DFT results

According to revPBE+D3, chalcopyrite zinc tin diphosphide (I-42d) has an isotropic shear modulus of 39.8 GPa, an isotropic Young's modulus of 101 GPa, an isotropic Poisson's ratio of 0.274, an elastic constant C11 of 108 GPa, an elastic constant C12 of 57.8 GPa and an elastic constant C13 of 57.5 GPa.

At the LDA level, WAl4 (Cm) shows a lattice constant a of 5.204 Å, a lattice constant b of 17.553 Å, a lattice constant c of 5.167 Å and a cell angle β of 99.92 degrees.

At the r2SCANh level, Pb2MnO4 (P-42_1c) shows a spin moment of Mn of 2.54 μB.

Experiment gives MgF2 (P42/mnm) a band gap of 12.2 eV. At the an optimally tuned hybrid level, sellaite (magnesium difluoride) (based on the r2SCAN crystal structure) shows a calculated band gap of 13.31 eV.